[transition-state theory on HSE06-D3(BJ)//r²SCAN+rVV10 with a ωB97M-V cluster correction] H-covered Si(111), reaction SnH4(g) + H* → SnH3* + H2(g) (exchange with a surface group; the molecule's Sn atom gives one of its own H atoms to the leaving group, and takes the surface's) at a surface Si atom, 1.15 nm² cell (remark: not checked against measurements): log10 of the reaction rate per free site (s⁻¹) from the gas phase at 1 Torr and 400 °C = -10.4, log10 of the reaction rate per free site (s⁻¹) from the gas phase at 1 Torr and 600 °C = -6.8, log10 of the reaction rate per free site (s⁻¹) from the gas phase at 1 Torr and 800 °C = -4.5, log10 of the reaction rate per free site (s⁻¹) from the gas phase at 1 Torr and 1000 °C = -2.9, common logarithm of the rate coefficient in s⁻¹ for reaction from the adsorbed state at T = 400 °C = -3.1
[transition-state theory on ωB97M-V//r²SCAN+rVV10 with a CCSD(T) cluster correction] amorphous SiO2 with 4.1 F per nm², ligand transfer F* + AlCl2(CH3) → Cl* + AlFCl(CH3), which hands Cl to a top Si atom (originally bonded to 3 O and 1 F), 1.45 nm² cell (remark: r2SCAN+rVV10 missed its lab check on barriers; a higher saddle may lie on the way; one patch of a glass that a learned potential made; the products lie above the transition state; the surface is metastable, as it has a lower form): log10 of the reaction rate per free site (s⁻¹) from the gas at 1 Torr and 150 °C = -4.3, log10 of the reaction rate per free site (s⁻¹) from the gas at 1 Torr and 250 °C = -3.4, log10 of the reaction rate per free site (s⁻¹) from the gas at 1 Torr and 350 °C = -2.8, log10 of the unimolecular rate constant in s⁻¹ at 150 °C, adsorbed state to transition state = -1.2, log10 of the unimolecular rate constant in s⁻¹ at 250 °C, adsorbed state to transition state = 1.4, log10 of the unimolecular rate constant in s⁻¹ at 350 °C, adsorbed state to transition state = 3.1